First-principles data

With r2SCAN, we obtain for Ag₂Al₁₃ in P1̄, #2 a mean Bader basin volume (Ag) of 21.2 Å³ and a mean Bader basin volume (Al) of 15.4 Å³.
With r2SCAN+rVV10, we obtain for NaPu₃Cl₈ in R3̄m, #166 a volume of 26 Å³/atom.